Task: estimate the hybrid DFT (HSE06) result for orthorhombic Al₂BaTe₂Se₂ (Cccm).
Answer: calculated bandgap energy 2.9 eV